Calculated properties

| crystal | space group | system | method | d$_{min}$(In–As) at peak stress (neighbor pairs of the unstrained lattice) [angstrom] | max. In-As interatomic distance at max. stress (zero-strain neighbor list) [angstrom] |
|---|---|---|---|---|---|
| indium(III) arsenide (InAs) | No. 216 | constant hydrostatic P = −2 GPa, (111)[11$\bar{2}$] shear, other σ$_{ij}$ relaxed, stress and strain referenced to the state under P alone | DFT (r2SCAN) | 2.66 | 2.77 |